DFT results

InAl₃N₃As (space group R3m) by HSE12s+SOC -> volume per atom 14 Å3/atom
ScZr₄Sn (space group Cmmm) by r²SCAN -> volume per atom 23 Å3/atom
Ni₃SnN (space group Pm3̄m), biaxially strained by -1.5% in the (111) plane by r²SCAN -> volume per atom 11 Å3/atom
BaGeO (space group R3̄m) by r²SCAN -> volume per atom 26 Å3/atom